PBE0-D3(BJ)//ωB97X-D3(BJ) run on electron-impact fragmentation of IrHCl gas into the cation IrCl⁺ and the atomic anion H⁻ (remark: not checked against measurements) finished: minimum energy thermochemically required for the reaction at 0 K = 11.23 eV
PBE0-D3(BJ)//ωB97X-D3(BJ) run on gas-phase electron-impact dissociative ionization e + SiF₂(SH) → SiF(SH)⁺ + F + 2e (remark: not checked against measurements) finished: minimum energy thermochemically required for the reaction at 0 K = 13.88 eV
ωB97M-V//ωB97X-D3(BJ) run on gas-phase ion-pair formation e⁻ + SiF2(OEt) → SiF(OEt)⁺ + F⁻ + e⁻ (remark: not checked against measurements) finished: minimum energy thermochemically required for the reaction at 0 K = 10.35 eV
B2GP-PLYP-D3(BJ)//ωB97X-D3(BJ) run on dissociation of an isolated ScH₂(OH) molecule into ScH(OH) and H⁻ upon capture of a free electron (remark: not checked against measurements) finished: minimum energy thermochemically required for the reaction at 0 K = 2.51 eV
r²SCAN-D4//ωB97X-D3(BJ) run on the gas-phase ion-pair formation e⁻ + B(CH2tBu)Cl2 → BCl2⁻ + CH2tBu⁺ (rearranged) + e⁻ (remark: not checked against measurements) finished: minimum energy thermochemically required for the reaction at 0 K = 9.39 eV
ωB97M-V//ωB97X-D3(BJ) run on dissociative electron ionisation of isolated Co(O₂CH)₂ (products: Co(O₂CH), rearranged O₂CH⁺, 2 e⁻) (remark: not checked against measurements) finished: minimum energy thermochemically required for the reaction at 0 K = 12.30 eV
B2GP-PLYP-D3(BJ)//ωB97X-D3(BJ) run on ion-pair production in the gas phase (e + TaCl₅(PH₃) → PH₃⁺ + TaCl₅⁻ + e) (remark: not checked against measurements) finished: minimum energy thermochemically required for the reaction at 0 K = 7.99 eV
B2GP-PLYP-D3(BJ)//ωB97X-D3(BJ) run on gas-phase ion-pair formation e⁻ + MoO2Me → MoO2⁻ + CH3⁺ + e⁻ (remark: not checked against measurements) finished: minimum energy thermochemically required for the reaction at 0 K = 10.92 eV
B2GP-PLYP-D3(BJ)//ωB97X-D3(BJ) run on the gas-phase dissociative ionization e⁻ + Te(iPr)F → Te(iPr) + F⁺ + 2 e⁻ (remark: not checked against measurements; a structure keeps a stray imaginary mode) finished: minimum energy thermochemically required for the reaction at 0 K = 20.89 eV
r²SCAN-D4//ωB97X-D3(BJ) run on the gas-phase dissociative ionization e⁻ + MoMeCl5 → MoMeCl4⁺ (rearranged) + Cl + 2 e⁻ (remark: not checked against measurements) finished: minimum energy thermochemically required for the reaction at 0 K = 9.77 eV
r²SCAN-D4//ωB97X-D3(BJ) run on gas-phase dissociative electron attachment e⁻ + Fe(CO)3(NCMe) → Fe(CO)3⁻ + MeCN, NCMe: acetonitrile (remark: not checked against measurements; a ground state's spin is unsure) finished: minimum energy thermochemically required for the reaction at 0 K = -0.51 eV
ωB97M-V//ωB97X-D3(BJ) run on gas-phase electron-impact dissociative ionization e + ZnF(OH) → Zn(OH)⁺ + F + 2e (remark: not checked against measurements) finished: minimum energy thermochemically required for the reaction at 0 K = 13.90 eV
ωB97M-V//ωB97X-D3(BJ) run on the gas-phase ion-pair formation e⁻ + Si(NMe2)3 → Si(NMe2)2⁺ + NMe2⁻ + e⁻ (remark: not checked against measurements) finished: minimum energy thermochemically required for the reaction at 0 K = 8.97 eV
B2GP-PLYP-D3(BJ)//ωB97X-D3(BJ) run on gas-phase dissociative ionization e⁻ + Ta(NtBu)(NH2) → Ta(NH2) + NtBu⁺ (rearranged) + 2 e⁻ (remark: not checked against measurements; spin-contaminated) finished: minimum energy thermochemically required for the reaction at 0 K = 12.16 eV
ωB97M-V//ωB97X-D3(BJ) run on electron-induced loss of a singly charged oxygen cation from gas-phase MoO₂(NH₂)₂ leaving neutral MoO(NH₂)₂ and 2 free electrons (remark: not checked against measurements; a ground state's spin is unsure) finished: minimum energy thermochemically required for the reaction at 0 K = 20.23 eV
PBE0-D3(BJ)//ωB97X-D3(BJ) run on gas-phase dissociative ionization e⁻ + Ga(tBu)3 → Ga(tBu)2 + tBu⁺ + 2 e⁻ (remark: not checked against measurements) finished: minimum energy thermochemically required for the reaction at 0 K = 9.10 eV